The (001) facet of fcc indium (9.5 Å thick film) was studied in PBE, where its surface energy per unit area equals 0.4 J m-2. Experiment gives In (phase not stated) a mean surface energy of 0.674 J/m² (high temperature, printed temperature unit doubtful).
The (010) facet of ordered NiGe₀.₅Si₀.₅ (space group Pmc2₁, #26) (5.7 Å thick film) was studied in r2SCAN, where its surface energy per unit area equals 2.1 J m-2.
Within GFN1-xTB (tight binding), the N(C) defect (site 1 of 2) in Si₅C₃Ge₂ (space group I4̄m2, #119) (16.7% N substitution) is found to have a DOS near EF (about ±0.4 eV) of 0.102 states/eV per atom.
Within HSE06@PBE, MgZn2S2Se (space group P3m1) is found to have a computed largest eigenvalue gap in the neighborhood of the Fermi level of 2.689 eV and a computed HOMO-LUMO gap of 2.689 eV.